DFT results

NiAl in P4/mmm by DFT-PBEsol (remark: doubtful: the cell and its end members may not have kept one structure) -> ΔE_mix vs. Fm3̄m Ni and Fm3̄m Al -653.7 meV per atom